[LAK on r2SCAN geometries] amorphous InGaO_x (In/Ga = 1/5), Ga atom (bonded to 4 O; 3.14 Å from the defect) at an O vacancy with one H 4.1 Å away (charge +1; as H on metal; the missing O was bonded to 3 Ga; the metals nearest to the vacant site are Ga at 2.2 Å, Ga at 2.6 Å, Ga at 2.9 Å, Ga at 3.1 Å and Ga at 3.1 Å) (remark: such values missed their lab check; a learned potential made the glass): ⁷¹Ga NMR quadrupolar coupling parameter C_Q = 19.0 MHz